DFT results

monoclinic AcLiPuTe3 in P21/m | r²SCAN+rVV10 | distance between the nearest lithium and tellurium atoms 2.75 Å | distance between the nearest plutonium and tellurium atoms 3.15 Å | distance between the nearest actinium and tellurium atoms 3.33 Å
TaMo2Te2Se4 in P3m1 | r²SCAN+rVV10 | DOS at EF 0.15 per eV per atom
orthorhombic GeIrNi in Pnma | r2SCAN | ⟨q_Bader⟩(Ni) 0.17 e | ⟨q_Bader⟩(Ir) -0.75 e | ⟨q_Bader⟩(Ge) 0.57 e
monoclinic O8PuTlV2 in C2/m | r²SCAN shifted to the HSE06 gap | refractive index at 589 nm for light polarized at 19° to a 2.10 | refractive index along the b axis at 589 nm 2.11 | principal refractive index at 589 nm (axis inclined 17° to c) 2.16
triclinic C15H11ClN2O3 in P-1 | HSE06 | computed minimum direct energy gap 4.29 eV | computed energy gap including spin-orbit interaction 4.29 eV
cubic AgFe4Nb in F-43m | r2SCAN | bare plasma frequency ωpl 3.52 eV | rms Fermi velocity ⟨v_F²⟩^(1/2) 2.56 ×10⁵ m/s | ρ·λ 12.1 ×10⁻¹⁶ Ω m² | transport spin polarisation 15 %
monoclinic IPb2S4U in C2/m | r²SCAN+rVV10 shifted to the HSE06 gap | refractive index n (λ → ∞) 2.79 | high-frequency dielectric constant 7.79 | 589 nm refractive index 3.17 | long-wavelength birefringence 0.473 | Δn at 589 nm 0.587 | energy at which direct absorption first reaches 1 per micrometre 1.97 eV
hexagonal Nb3Te4 in P63/m | r²SCAN+rVV10 | wavelength at the reflectance minimum 420 nm | reflectance at the dip 37 %
CaSnSeS in Pmm2 | r²SCAN+rVV10 | elastic stiffness C11 96.1 GPa | elastic stiffness C12 15.0 GPa | elastic stiffness C13 42.5 GPa | elastic stiffness C22 135 GPa | elastic stiffness C23 10.7 GPa | elastic stiffness C33 76.4 GPa
TaW3 in P4/mmm | r2SCAN | reflectance (λ = 450 nm) 52 % | reflectance (λ = 550 nm) 53 % | reflectance (λ = 633 nm) 59 % | reflectance (λ = 650 nm) 60 %
monoclinic Ni9Si3Y in C2/m | r2SCAN | free-carrier plasma energy without interband screening 3.09 eV | lowest bare plasma energy over all polarisations 2.85 eV | lowest plasmon energy 19.16 eV | plasmonic FOM (−Re ε/Im ε) at 633 nm 0.37 | solar absorptance of an opaque sample 36 % | T_lum (film thickness 10 nm) 24 %
Cu3Mn3Te2O16 in Cm | r²SCAN+U | computed band gap in the semiconducting spin channel 1.67 eV